According to r²SCAN, TaNb3N4 in P-6m2 has a volume of 11 Å³/atom.